SrAu<sub>2</sub>Ga<sub>5</sub> (P4mm) / r2SCAN / density: 8.51 g cm⁻³ / decomposition energy (negative if stable): -4 meV atom⁻¹ / energy of cohesion: 3.31 eV per atom / DOS at the Fermi level: 0.35 per eV per atom